DFT results

| crystal | symmetry | system | functional | enthalpy of solution of Ru substituting for Co [eV] | ΔH_sol(Ru on Co site) at saturation [eV] | Ru_Co defect relaxation volume ΔV_rel [Å³] |
|---|---|---|---|---|---|---|
| Mn3Co8Si5 | Pm-3m | dilute Ru solute | DFT (r2SCAN) | -0.40 | 0.53 | 4.5 |